First-principles data

[PBE] AuInTe2(11-20) surface (space group #160), 4.6 Å film: electron affinity = 3.84 eV